Calculated properties

Co4CuC4 (P-3m1) was studied in r2SCAN meta-GGA, where its atomic volume equals 11.0 A^3/atom.